DFT results

When Br₄Li₂Mn (space group Cmmm, No. 65) is calculated with r2SCAN+U, the theoretical band gap is 3.9 eV.

When As₂Ta₄Te₃ (space group R3m, No. 160) is calculated with r2SCAN+rVV10, the magnetic moment is 0.0 μB per atom.

When CaEuS₂ (space group P4/mmm, No. 123) is calculated with r2SCAN, the density is 4.37 g/cm³, the energy above competing phases is 20 meV/atom, the cohesive energy is 4.98 eV/atom and the states at Fermi level is 0.18 per eV per atom.

We ran r2SCAN+U on Ca2Cr2O5 (space group Ima2) and found that its largest atomic moment is 2.35 μB, its magnetisation is 0.00 T and its lead of parallel spins over the best other order is -39 meV per magnetic atom.